DFT results

ZrMoN (P31m) was studied in DFT-PBEsol, where its incompressibility equals 250 GPa.
BaSr2Ca3As6 (R32) was studied in BEEF-vdW, where its Hill shear modulus equals 24.19 GPa, its Hill-averaged Young's modulus equals 59.98 GPa, its frequency of the highest optical mode at Γ in the computed cell equals 212.4 cm-1, its energy of mixing ΔE_mix (reference states: BaCaAs2 and SrCaAs2, both in space group P-6m2) equals 5.621 meV atom⁻¹, its VRH Poisson's ratio equals 0.240 and its longitudinal acoustic velocity (polycrystalline average) equals 4.209 km s⁻¹.
Mg2C3 (C2/m) (+3.6% uniaxial strain along [001]) was studied in DFT (r2SCAN), where its theoretical energy band gap equals 1.44 eV.
BaAgSn (P-6m2) was studied in DFT-PBEsol, where its ΔE_f equals -0.51 eV per atom.
Within DFT (r2SCAN), BeMg2Zn2Te5 (R3m) (-2.4% uniaxial strain along [1-100]) is found to have an E_strained − E_unstrained of 2.975 meV atom⁻¹ and a stress along the uniaxial loading direction (positive for tension) of -1.344 GPa.
ordered Pt3Si1.5Ge0.5 (C2/m) was studied in DFT (r2SCAN), where its ΔE_f equals -0.62 eV per atom.
Within MS-PBEl, ZrSe2Br2 (C2/m) (-3.6% biaxial strain in the (001) plane) is found to have a theoretical energy band gap of 1.52 eV.
Within DFT-PBEsol, Cs3RbS2 (P-4m2) is found to have an incompressibility of 16 GPa.
Within HSEsol+SOC, Ta2Al (I4/mmm) is found to have a DOS within ~0.2 eV of E_F of 0.741 states/eV per atom and a mean carrier speed at the Fermi energy of 3.653 10⁵ m/s.
Within PET-OMAD-S (machine-learned potential), Zr3V2Zn (P4/mmm) (remark: not the ground state) is found to have a Hill shear modulus of 20.40 GPa, a Hill-averaged Young's modulus of 57.61 GPa, a single-crystal elastic constant C11 of 123.7 GPa, a single-crystal elastic constant C12 of 104.5 GPa, a single-crystal elastic constant C13 of 101.6 GPa and a single-crystal elastic constant C33 of 119.3 GPa.
Hf8Rh2AgAu (I4/mmm) was studied in DFT-PBEsol, where its mean atomic volume equals 19.1 Å^3/atom.
Ag2CdSiTe4 (I-42m) was studied in DFT-PBEsol, where its minimum optical phonon frequency ω_min at the Γ point (imaginary modes negative) equals 27.40 cm-1, its average lattice thermal conductivity at 300 K equals 1.352 W/m·K, its κ_L perpendicular to c at 300 K equals 1.407 W/m·K, its lattice contribution to the c-axis thermal conductivity at 300 K equals 1.243 W/m·K and its mean κ_lat of the monoisotopic crystal at T = 300 K equals 1.368 W/m·K.